Pm-3m TbHg(100) on I-42m Cu2ZnGeS4(001); r2SCAN+rVV10 (remark: this method failed a lab check: work of separation); ideal work of separation: 2.83 J m⁻²